Computed values

| Compound | Symmetry | Case | Method | Remark | Result |
|---|---|---|---|---|---|
| monoclinic hafnium(IV) oxide | P21/c, no. 14 | N_i-Ti_Hf, charge +3, atom: N with 3 O at 1.40 to 1.44 Å, 1 Ti at 2.29 Å and 2 Hf at 2.84 to 2.88 Å, part of the defect | HSE06 ΔSCF on r2SCAN geometries | such values missed their lab check | core-level N 1s binding-energy shift (relative to N on O's site at charge -1) 9.83 eV |
| adsorbate-free Cu (111) facet | - | N atom (in C2H6N; bonded to 2 C, and to 2 Cu of the surface) of the adsorbed product of the step Ta(NMe2)5 → Ta(NMe2)4* + NMe2*, adsorbate coverage of 1.14 per nm² | RPBE ΔSCF on r2SCAN+rVV10 geometries | not checked against measurements; the product may have lower forms; the hole is probably overscreened in this small cell | core-level N 1s binding-energy shift (relative to N bonded to 2 C and Ta in gaseous Ta(NMe2)5, a mean over 5 such atoms, after adding the adsorbate-free surface's work function) -0.32 eV |
| m-zirconium(IV) oxide | - | N_O-Ge_Zr, charge +1, on the O site with 3 Zr at 2.05 to 2.16 Å, atom: N with 1 O at 1.49 Å, 1 Ge at 1.88 Å and 2 Zr at 2.26 to 2.44 Å, part of the defect | HSE06 ΔSCF on r2SCAN geometries | such values missed their lab check | core-level N 1s binding-energy shift (relative to N on O's site at charge -1) 3.52 eV |
| slab of GaN with Si3N4-covered polar faces | - | N atom (bonded to 2 Si at 1.67 to 1.74 Å and 1 Ga at 1.97 Å; 2.7 Å from the defect's centre; 1.2 Å into the amorphous Si3N4 from the interface at the Ga face (0001) of GaN) at an N vacancy (charge +1; 3.4 Å into the amorphous Si3N4 from the interface at the Ga face (0001) of GaN) in a stack | r2SCAN ΔSCF on HSE06 geometries | atoms' shifts narrowly missed their lab check; one small model of the interface; includes this model's interface dipole | core-level N 1s binding-energy shift (relative to the mean line inside the GaN without the defect) 0.43 eV |
| hydroxylated α-cristobalite SiO2(101) (single silanols, 4.9 OH/nm²) | - | N atom (in F4H3N2W; bonded to H, N and W; donating an H bond to O) of the adsorbed product of the step O-WF5* + N2H4 → O-WF4(NHNH2)* + HF (earlier: WF6 binds at O-H and loses F as HF), adsorbate coverage of 0.61 per nm² | r2SCAN ΔSCF on r2SCAN+rVV10 geometries | not checked against measurements; the product may have lower forms | core-level N 1s binding-energy shift (relative to N bonded to 2 H and N in gaseous N2H4) -0.37 eV; initial-state part of the N 1s shift (relative to N bonded to 2 H and N in gaseous N2H4) 1.81 eV; final-state (screening) part of the N 1s shift (relative to N bonded to 2 H and N in gaseous N2H4) -2.18 eV |
| bare Si(100), with buckled dimers (p(2×2)) | - | N atom (in C9H17HfN2; bonded to 2 C and Hf, and to Si of the surface) of the adsorbed product of the step HfCp(NMe2)3 → Hf(C5H5)(NMe2)2* + NMe2*, coverage 0.85 per nm² | r2SCAN ΔSCF on r2SCAN+rVV10 geometries | not checked against measurements; the product may have lower forms | core-level N 1s binding-energy shift (relative to N bonded to 2 C and Hf in gaseous HfCp(NMe2)3, a mean over 3 such atoms) 1.59 eV; initial-state part of the N 1s shift (relative to N bonded to 2 C and Hf in gaseous HfCp(NMe2)3, a mean over 3 such atoms) 3.27 eV; final-state (screening) part of the N 1s shift (relative to N bonded to 2 C and Hf in gaseous HfCp(NMe2)3, a mean over 3 such atoms) -1.68 eV |
| bare NiSi(010), in the setting Pnma, whose b is the shortest axis | - | N atom (bonded to 2 C and Zr, and to Si of the surface; one of 2 alike) of intact adsorbed Zr(NEtMe)4, coverage 0.44 per nm² | RPBE ΔSCF on r2SCAN+rVV10 geometries | not checked against measurements; the thin slab distorts; the surface is metastable, as it has a lower form; partly dissociated, with a bond stretched by over 18% | core-level N 1s binding-energy shift (relative to N bonded to 2 C and Zr in gaseous Zr(NEtMe)4, after adding the adsorbate-free surface's work function) 0.84 eV |
| h-boron nitride | - | N_B-N_B, at the measured lattice, charge 0, atom: N with 3 N at 1.46 to 1.52 Å, part of the defect | PBEsol ΔSCF on r2SCAN geometries | such values missed their lab check | core-level N 1s binding-energy shift (relative to the perfect crystal) 3.51 eV |
| hydroxyl-covered β-Ga2O3(010) slab with 5.8 terminal and 5.8 bridging OH per nm² of surface | - | N atom (in C6H18N3Ti; bonded to 2 C and Ti; one of 2 alike) of the adsorbed product of the step O-H* + Ti(NMe2)4 → O-Ti(NMe2)3* + HNMe2, adsorbate coverage of 0.73 per nm² | HSE06 ΔSCF on r2SCAN+rVV10 geometries | not checked against measurements; the product may have lower forms | core-level N 1s binding-energy shift (relative to N bonded to 2 C and Ti in gaseous Ti(NMe2)4) -0.17 eV |
| adsorbate-free Ir (111) facet | - | N atom (in C9H17N2Zr; bonded to 2 C and Zr, and to Ir of the surface; one of 2 alike) of reacted ZrCp(NMe2)3 (split into C9H17N2Zr (on Ir) and C2H6N (on Ir)), adsorbate coverage of 0.98 per nm² | r2SCAN ΔSCF on r2SCAN+rVV10 geometries | not checked against measurements; other products may be lower | core-level N 1s binding-energy shift (relative to N bonded to 2 C and Zr in gaseous ZrCp(NMe2)3, a mean over 3 such atoms, after adding the adsorbate-free surface's work function) 1.41 eV; initial-state part of the N 1s shift (relative to N bonded to 2 C and Zr in gaseous ZrCp(NMe2)3, a mean over 3 such atoms, after adding the adsorbate-free surface's work function) 3.71 eV; final-state (screening) part of the N 1s shift (relative to N bonded to 2 C and Zr in gaseous ZrCp(NMe2)3, a mean over 3 such atoms, after adding the adsorbate-free surface's work function) -2.30 eV |
| Ru(0001) fully covered with fcc-site H | - | N atom (in C12H31MoN4, which has no bond to the surface; bonded to 2 C and Mo) of reacted Mo(NtBu)2(NMe2)2 (turned into C12H31MoN4 (with H from the slab, with no bond to the surface)), adsorbate coverage of 0.63 per nm² | PBEsol ΔSCF on r2SCAN+rVV10 geometries | not checked against measurements; other products may be lower; a charge-transfer final state, so the main line may lie higher | core-level N 1s binding-energy shift (relative to N bonded to 2 C and Mo in gaseous Mo(NtBu)2(NMe2)2, after adding the adsorbate-free surface's work function) 0.71 eV |
| a-InGaZnO4 (6.9 OH/nm²) | - | N atom (in C6H18N3Ta; bonded to 2 C and Ta; N-C 1.46 Å, N-Ta 1.94 Å) of the adsorbed product of the step O-H* + O-Ta(NMe2)4* → (O)2Ta(NMe2)3* + HNMe2 (earlier: Ta(NMe2)5 binds at O-H and loses NMe2 as HNMe2), adsorbate coverage of 0.86 per nm² | r2SCAN ΔSCF on r2SCAN+rVV10 geometries | not checked against measurements; one small patch, and a learned potential made the glass; the surface is metastable, as it has a lower form; the product may have lower forms | core-level N 1s binding-energy shift (relative to N bonded to 2 C and Ta in gaseous Ta(NMe2)5, a mean over 5 such atoms) 1.03 eV; initial-state part of the N 1s shift (relative to N bonded to 2 C and Ta in gaseous Ta(NMe2)5, a mean over 5 such atoms) 1.85 eV; final-state (screening) part of the N 1s shift (relative to N bonded to 2 C and Ta in gaseous Ta(NMe2)5, a mean over 5 such atoms) -0.82 eV |
| hydroxylated wurtzite ZnO(0001), with 5.6 bridging OH per nm² | - | N atom (in C6H18HfN3; bonded to 2 C and Hf, and to Zn of the surface; one of 2 alike) of the adsorbed product of the step O-H* + Hf(NMe2)4 → O-Hf(NMe2)3* + HNMe2, coverage 0.92 per nm² | PBEsol ΔSCF on r2SCAN+rVV10 geometries | not checked against measurements; the slab has an unscreened polarization field; the product may have lower forms | core-level N 1s binding-energy shift (relative to N bonded to 2 C and Hf in gaseous Hf(NMe2)4) -1.78 eV |
| a-Ta2O5 (4.7 OH/nm²) | - | N atom (in C9H24N3Zr; bonded to 2 C and Zr; N-C 1.45 to 1.46 Å, N-Zr 2.07 Å) of the adsorbed product of the step O-H* + Zr(NEtMe)4 → O-Zr(NEtMe)3* + HNEtMe, adsorbate coverage of 0.79 per nm² | PBEsol ΔSCF on r2SCAN+rVV10 geometries | not checked against measurements; one small patch, and a learned potential made the glass; the surface is metastable, as it has a lower form; the product may have lower forms | core-level N 1s binding-energy shift (relative to N bonded to 2 C and Zr in gaseous Zr(NEtMe)4) -0.67 eV |
| surface-hydroxylated (0001) α-Al2O3 (areal density of bridging OH = 15.3 nm⁻²) | - | N atom (in C2H7NSi; bonded to 2 C and Si; accepting an H bond from O) of the adsorbed product of the step O-H* + O-SiH(NMe2)2* → (O)2SiH(NMe2)* + HNMe2 (earlier: SiH(NMe2)3 binds at O-H and loses NMe2 as HNMe2), adsorbate coverage of 0.73 per nm² | PBEsol ΔSCF on r2SCAN+rVV10 geometries | not checked against measurements; the product may have lower forms | core-level N 1s binding-energy shift (relative to N bonded to 2 C and Si in gaseous SiH(NMe2)3) -1.29 eV |